Computed values

Within r2SCAN+rVV10, the (01-15) surface of SiB6CP6 [R3m] (remark: may be polar) is found to have a γ$_{surf}$ of 2.51 J m-2. The (010) face of orthorhombic Pt$_{2}$PdSi [Cmcm] was studied in r²SCAN, where its γ$_{surf}$ equals 1.61 J m-2. The (210) face of tetragonal CoScCrO$_{4}$ [P4$_{1}$22] was studied in r²SCAN (remark: may be polar), where its γ$_{surf}$ equals 1.70 J m-2. Within r²SCAN, the (10-10) face of hexagonal ScNbCoAl$_{3}$ [P6$_{3}$mc] is found to have a γ$_{surf}$ of 1.80 J m-2. Within r²SCAN, the (0001) surface of TlIn5Hf2(BO3)8 [R-3] is found to have a γ$_{surf}$ of 0.15 J m-2. Within r²SCAN, the (211) face of cubic Mo$_{6}$ZnP [Pm-3] is found to have a γ$_{surf}$ of 2.63 J m-2. The (001) face of tetragonal Fe$_{4}$Co [I4/mmm] was studied in r²SCAN, where its γ$_{surf}$ equals 2.62 J m-2. The (110) surface of In7AlAs8 [F-43m] was studied in r2SCAN+rVV10, where its γ$_{surf}$ equals 0.72 J m-2. The (12-30) surface of WOs3Ir3 [P63/m] was studied in r²SCAN, where its γ$_{surf}$ equals 3.40 J m-2. The (10-1) face of monoclinic CaHf$_{2}$ZrN$_{4}$ [P2/m] was studied in r²SCAN, where its γ$_{surf}$ equals 1.39 J m-2. Within r²SCAN, the (10-10) face of hexagonal ZnSc$_{2}$Ga$_{2}$O$_{7}$ [P6$_{3}$mc] (remark: may be polar) is found to have a γ$_{surf}$ of 1.59 J m-2. The (110) face of monoclinic PbMg$_{8}$Cd$_{15}$Zn$_{8}$O$_{32}$ [C2/m] was studied in r²SCAN, where its γ$_{surf}$ equals 0.65 J m-2. Within r2SCAN+rVV10, the (010) surface of Yb3SiO [Pnma] is found to have a γ$_{surf}$ of 1.12 J m-2. The (210) face of orthorhombic Cs$_{2}$K$_{2}$PdTe$_{2}$Cl$_{2}$ [Pbam] was studied in r2SCAN+rVV10 (remark: may be polar), where its γ$_{surf}$ equals 0.35 J m-2. Within r²SCAN, the (310) face of tetragonal HfGeO$_{4}$ [I4$_{1}$/amd] is found to have a γ$_{surf}$ of 1.25 J m-2. The (301) face of tetragonal Pt$_{8}$Zn [I4/mmm] was studied in r²SCAN, where its γ$_{surf}$ equals 1.66 J m-2. Within r²SCAN, the (10-11) surface of Li3Ti3Ta5Co8Si8 [R3m] (no spin) (remark: may be polar) is found to have a γ$_{surf}$ of 2.24 J m-2. Within r²SCAN, the (12-32) face of rhombohedral Ga$_{13}$Al$_{14}$Ge$_{2}$As$_{27}$ [R3] is found to have a γ$_{surf}$ of 1.01 J m-2. The (110) face of tetragonal MgZn$_{2}$F$_{6}$ [P4$_{2}$/mnm] was studied in r²SCAN, where its γ$_{surf}$ equals 0.63 J m-2. Within r²SCAN, the (101) face of orthorhombic BaLaAlO$_{4}$ [P2$_{1}$2$_{1}$2$_{1}$] is found to have a γ$_{surf}$ of 1.10 J m-2. The (110) face of orthorhombic Hg$_{2}$CdTeSe$_{2}$ [Cmc2$_{1}$] was studied in r2SCAN+rVV10, where its γ$_{surf}$ equals 0.29 J m-2. The (0001) face of trigonal BiW$_{2}$Se$_{4}$Br$_{3}$ [P312] was studied in r²SCAN, where its γ$_{surf}$ equals 0.02 J m-2. Within r²SCAN, the (310) face of tetragonal Na$_{14}$Li [I4/m] is found to have a γ$_{surf}$ of 0.24 J m-2. The (11-20) face of rhombohedral GaCrO$_{3}$ [R3c] was studied in r²SCAN, where its γ$_{surf}$ equals 1.92 J m-2. Within r²SCAN, the (0001) face of trigonal Bi$_{2}$MgO$_{6}$ [P-31m] is found to have a γ$_{surf}$ of 0.48 J m-2. Within r²SCAN, the (121) face of orthorhombic Ac$_{3}$Cu$_{4}$Ge$_{4}$ [Immm] is found to have a γ$_{surf}$ of 0.93 J m-2. The (001) face of monoclinic (H$_{3}$O)UO$_{2}$(HSeO$_{3}$)(SeO$_{4}$) [P2$_{1}$/c] was studied in r2SCAN+D4 (remark: perhaps lowered by a distortion), where its γ$_{surf}$ equals 0.47 J m-2. The (010) face of orthorhombic La$_{2}$SnS$_{5}$ [Pbam] was studied in r2SCAN+rVV10, where its γ$_{surf}$ equals 0.63 J m-2. The (0001) face of rhombohedral Mg$_{8}$Hg$_{4}$Ti$_{8}$O$_{11}$ [R-3m] was studied in r²SCAN, where its γ$_{surf}$ equals 0.21 J m-2. The (100) face of tetragonal Ac$_{3}$Os$_{4}$Ge$_{13}$ [I-4m2] was studied in r²SCAN (remark: perhaps lowered by a distortion), where its γ$_{surf}$ equals 0.94 J m-2. The (11-2) face of monoclinic Ag$_{2}$BiBrF$_{4}$ [C2/m] was studied in r²SCAN, where its γ$_{surf}$ equals 0.39 J m-2. The (0001) face of rhombohedral Zr$_{19}$Te$_{20}$ [R3m] was studied in r²SCAN, where its γ$_{surf}$ equals 0.08 J m-2.